With r2SCAN, we obtain for orthorhombic NbNi₂B₄ (space group Immm, orthorhombic) an Im ε_inter at ħω = 3 eV of 14 and an Im ε_inter at ħω = 5 eV of 11.

With r2SCAN, we obtain for hexagonal Zr₃NiIrCuAl₃ (space group P-6, hexagonal) an Im ε_inter at ħω = 0.5 eV of 21, an Im ε_inter at ħω = 0.75 eV of 34, an Im ε_inter at ħω = 1 eV of 40, an Im ε_inter at ħω = 1.25 eV of 36, an Im ε_inter at ħω = 1.5 eV of 35 and an Im ε_inter at ħω = 2 eV of 26.

Calculations on Ca2Au4Al3Sn (space group P-4m2) with r2SCAN yield an Im ε_inter at ħω = 0.5 eV of 75, an Im ε_inter at ħω = 0.75 eV of 58, an Im ε_inter at ħω = 1 eV of 39, an Im ε_inter at ħω = 1.25 eV of 25, an Im ε_inter at ħω = 1.5 eV of 19 and an Im ε_inter at ħω = 2 eV of 22.

Calculations on hexagonal Zr₃RhAl₃Ge₂ (space group P-62m, hexagonal) with r2SCAN yield an Im ε_inter at ħω = 3 eV of 18 and an Im ε_inter at ħω = 5 eV of 12.

Calculations on AuInGa2 (space group P21/m) with r2SCAN yield an Im ε_inter at ħω = 3 eV of 10 and an Im ε_inter at ħω = 5 eV of 3.0.

Calculations on hexagonal In₅Sb (space group P-62m, hexagonal) with r2SCAN yield an Im ε_inter at ħω = 3 eV of 6.1 and an Im ε_inter at ħω = 5 eV of 1.5.

With r2SCAN, we obtain for Sc5Mg2Pd2Ga (space group P4/mbm) an Im ε_inter at ħω = 3 eV of 8.9 and an Im ε_inter at ħω = 5 eV of 10.

Calculations on tetragonal YAg₂Sn₂ (space group P4/nmm, tetragonal) with r2SCAN yield an Im ε_inter at ħω = 0.5 eV of 21, an Im ε_inter at ħω = 0.75 eV of 24, an Im ε_inter at ħω = 1 eV of 32, an Im ε_inter at ħω = 1.25 eV of 33, an Im ε_inter at ħω = 1.5 eV of 31 and an Im ε_inter at ħω = 2 eV of 25.

Calculations on tetragonal La₂MgPt₃P₄ (space group P-4m2, tetragonal) with r2SCAN yield an Im ε_inter at ħω = 3 eV of 13 and an Im ε_inter at ħω = 5 eV of 8.8.

With r2SCAN+rVV10, we obtain for rhombohedral InTi₄Se₈ (space group R-3m, rhombohedral) an Im ε_inter at ħω = 3 eV of 6.9 and an Im ε_inter at ħω = 5 eV of 8.3.

Calculations on trigonal Ti₃TaGe₂C₂ (space group P3m1, trigonal) with r2SCAN yield an Im ε_inter at ħω = 0.5 eV of 38, an Im ε_inter at ħω = 0.75 eV of 35, an Im ε_inter at ħω = 1 eV of 32, an Im ε_inter at ħω = 1.25 eV of 25, an Im ε_inter at ħω = 1.5 eV of 20 and an Im ε_inter at ħω = 2 eV of 16.

Calculations on tetragonal ScV₂Al₄ (space group I4/mmm, tetragonal) with r2SCAN yield an Im ε_inter at ħω = 3 eV of 13 and an Im ε_inter at ħω = 5 eV of 11.

With r2SCAN+rVV10, we obtain for monoclinic InZr₂S₄ (space group P2/m, monoclinic) an Im ε_inter at ħω = 3 eV of 7.9 and an Im ε_inter at ħω = 5 eV of 7.8.

With r2SCAN, we obtain for orthorhombic W₂IrPt (space group Pmm2, orthorhombic) an Im ε_inter at ħω = 0.5 eV of 39, an Im ε_inter at ħω = 0.75 eV of 36, an Im ε_inter at ħω = 1 eV of 38, an Im ε_inter at ħω = 1.25 eV of 30, an Im ε_inter at ħω = 1.5 eV of 26 and an Im ε_inter at ħω = 2 eV of 20.

With r2SCAN, we obtain for cubic CaNi₄Ag (space group F-43m, cubic) an Im ε_inter at ħω = 3 eV of 10 and an Im ε_inter at ħω = 5 eV of 5.1.

With r2SCAN, we obtain for Hf4AuAlC2 (space group P-6m2) an Im ε_inter at ħω = 0.5 eV of 34, an Im ε_inter at ħω = 0.75 eV of 31, an Im ε_inter at ħω = 1 eV of 33, an Im ε_inter at ħω = 1.25 eV of 18, an Im ε_inter at ħω = 1.5 eV of 19 and an Im ε_inter at ħω = 2 eV of 11.

Calculations on trigonal Ca₃Au₂Bi (space group P-3m1, trigonal) with r2SCAN yield an Im ε_inter at ħω = 0.5 eV of 40, an Im ε_inter at ħω = 0.75 eV of 24, an Im ε_inter at ħω = 1 eV of 36, an Im ε_inter at ħω = 1.25 eV of 27, an Im ε_inter at ħω = 1.5 eV of 27 and an Im ε_inter at ħω = 2 eV of 16.

Calculations on SrNi3Ge2 (space group C2/m) with r2SCAN yield an Im ε_inter at ħω = 3 eV of 8.0 and an Im ε_inter at ħω = 5 eV of 6.2.

With r2SCAN, we obtain for rhombohedral Ti₅Ga₂C₃ (space group R-3m, rhombohedral) an Im ε_inter at ħω = 0.5 eV of 38, an Im ε_inter at ħω = 0.75 eV of 26, an Im ε_inter at ħω = 1 eV of 20, an Im ε_inter at ħω = 1.25 eV of 20, an Im ε_inter at ħω = 1.5 eV of 19 and an Im ε_inter at ħω = 2 eV of 21.

Calculations on tetragonal BaGa₂Al₂ (space group I4/mmm, tetragonal) with r2SCAN yield an Im ε_inter at ħω = 0.5 eV of 28, an Im ε_inter at ħω = 0.75 eV of 29, an Im ε_inter at ħω = 1 eV of 22, an Im ε_inter at ħω = 1.25 eV of 22, an Im ε_inter at ħω = 1.5 eV of 23 and an Im ε_inter at ħω = 2 eV of 32.

Calculations on orthorhombic SrIrIn₄ (space group Cmcm, orthorhombic) with r2SCAN yield an Im ε_inter at ħω = 0.5 eV of 97, an Im ε_inter at ħω = 0.75 eV of 59, an Im ε_inter at ħω = 1 eV of 41, an Im ε_inter at ħω = 1.25 eV of 29, an Im ε_inter at ħω = 1.5 eV of 24 and an Im ε_inter at ħω = 2 eV of 19.

Calculations on Ca2MgAu4Sn3 (space group P-4m2) with r2SCAN yield an Im ε_inter at ħω = 3 eV of 11 and an Im ε_inter at ħω = 5 eV of 5.7.

With r2SCAN, we obtain for tetragonal Mg₇Au₂Sn (space group I4/mmm, tetragonal) an Im ε_inter at ħω = 3 eV of 9.7 and an Im ε_inter at ħω = 5 eV of 2.4.

Calculations on tetragonal Ba₂IrAuC (space group P4/mmm, tetragonal) with r2SCAN yield an Im ε_inter at ħω = 0.5 eV of 4.0, an Im ε_inter at ħω = 0.75 eV of 5.5, an Im ε_inter at ħω = 1 eV of 6.1, an Im ε_inter at ħω = 1.25 eV of 6.0, an Im ε_inter at ħω = 1.5 eV of 10 and an Im ε_inter at ħω = 2 eV of 10.

With r2SCAN, we obtain for Mg2Pt9Sb (space group P4/mmm) an Im ε_inter at ħω = 3 eV of 17 and an Im ε_inter at ħω = 5 eV of 6.6.

With r2SCAN, we obtain for tetragonal SrZn₂AlGe (space group I4mm, tetragonal) an Im ε_inter at ħω = 3 eV of 19 and an Im ε_inter at ħω = 5 eV of 5.2.

With r2SCAN, we obtain for orthorhombic Sr₂Mg₃Zn₆ (space group Cmmm, orthorhombic) an Im ε_inter at ħω = 3 eV of 5.1 and an Im ε_inter at ħω = 5 eV of 3.0.

Calculations on bcc elemental iron (space group Im-3m, cubic) with r2SCAN yield an Im ε_inter at ħω = 0.5 eV of 3.2, an Im ε_inter at ħω = 0.75 eV of 6.4, an Im ε_inter at ħω = 1 eV of 10, an Im ε_inter at ħω = 1.25 eV of 12, an Im ε_inter at ħω = 1.5 eV of 16 and an Im ε_inter at ħω = 2 eV of 17.

Calculations on rhombohedral Y₈GaP₃Se₄ (space group R-3m, rhombohedral) with r2SCAN yield an Im ε_inter at ħω = 0.5 eV of 12, an Im ε_inter at ħω = 0.75 eV of 13, an Im ε_inter at ħω = 1 eV of 13, an Im ε_inter at ħω = 1.25 eV of 9.8, an Im ε_inter at ħω = 1.5 eV of 7.5 and an Im ε_inter at ħω = 2 eV of 4.6.

With r2SCAN, we obtain for hexagonal lanthanum aluminum germanide (space group P6₃/mmc, hexagonal) an Im ε_inter at ħω = 0.5 eV of 58, an Im ε_inter at ħω = 0.75 eV of 41, an Im ε_inter at ħω = 1 eV of 36, an Im ε_inter at ħω = 1.25 eV of 26, an Im ε_inter at ħω = 1.5 eV of 31 and an Im ε_inter at ħω = 2 eV of 12.

Calculations on SrMg4Ge2 (space group P42/mnm) with r2SCAN yield an Im ε_inter at ħω = 0.5 eV of 36, an Im ε_inter at ħω = 0.75 eV of 21, an Im ε_inter at ħω = 1 eV of 18, an Im ε_inter at ħω = 1.25 eV of 23, an Im ε_inter at ħω = 1.5 eV of 23 and an Im ε_inter at ħω = 2 eV of 25.

Calculations on rhombohedral SrMgRhCu (space group R3m, rhombohedral) with r2SCAN yield an Im ε_inter at ħω = 3 eV of 8.3 and an Im ε_inter at ħω = 5 eV of 3.2.